Simulation summary

crystal  system  functional  remark  net s spin on the atom (in its PAW sphere) [electrons]  net p spin on the atom (in its PAW sphere) [electrons]
a-InGaZnO₄ at a low density of 4.75 g/cm³  O atom (neighbours Ga at 1.81 Å (which has 3 O), Ga at 1.89 Å (4 O), In at 2.20 Å (5 O); 3.29 Å from the defect) at an O vacancy (charge +1; the missing O was bonded to 2 In and 1 Ga; nearest metals In at 1.8 Å, Ga at 2.0 Å, Zn at 3.0 Å, In at 3.1 Å and Ga at 3.4 Å)  DFT (r2SCAN)  a learned potential made the glass; this form is never the stable one in HSE06  0.003  0.061